Calculated properties

| Formula | Space group | Theory | Result |
|---|---|---|---|
| La4Au4O11(OH) | P1 | r2SCAN | largest atomic moment 0.39 μB; magnetisation 0.00 T; lead of parallel spins over the best other order -1.5 meV per magnetic atom |
| Be2Ge2AsP3 | C2 | r2SCAN+rVV10 | density 3.84 g/cm³; energy above competing phases 4 meV/atom; cohesive energy 4.01 eV/atom |